- Sr2BaSiO5 (I4/mcm, #140): DFT-r2SCAN theoretical density 5.22 g/cm3, energy relative to competing phases 5 meV atom⁻¹, crystal binding energy relative to isolated atoms 5.94 eV/atom
- Ga4As3N(110) surface (P-43m, #215): DFT-r2SCAN (remark: on the GaAs2 side of (110), next to As and Ga) energy barrier for dissociating gaseous H2 on the surface (r²SCAN) 0.505 eV, r2SCAN dissociative adsorption energy of H2 (adjacent fragments) -0.05 eV, DFT-r2SCAN transition-state energy for bond cleavage in H2 0.51 eV
- RuSbS (P2_1/c, #14), neutral vacancy on the antimony sublattice (V(Sb)), at the Sb-rich extreme: r2SCAN+rVV10 defect formation enthalpy ΔH_f 3.68 eV
- CdRh6Si3As (P-6m2, #187): DFT-r2SCAN total magnetic moment per atom 0.00 μB/atom
- MgCu8Sr7O16 (Cm, #8): r2SCAN+U theoretical density 5.62 g/cm3
- Pt5B2 (C2/c, #15): DFT-r2SCAN ΔH_f -0.22 eV/atom
- Ga5Zn3Ca2 (P-4m2, #115): r2SCAN+rVV10 shear modulus 42 GPa, Young's modulus of elasticity 105 GPa
- Al2CuS4 (Fd-3m, #227): DFT-r2SCAN B_0 94 GPa
- Ho2Ir2Zn (Immm), (001) surface: DFT-r2SCAN surface energy per unit area 1.40 J m⁻²
- Rh3Ge4 (Pnma, #62): DFT-r2SCAN total magnetic moment per atom 0.00 μB/atom
- C15 Al2Ca(211) surface (Fd-3m, #227): DFT-r2SCAN surface energy per unit area 1.03 J m⁻²
- AlZr2N MAX phase: DFT-r2SCAN shear modulus 104 GPa, Young's modulus of elasticity 254 GPa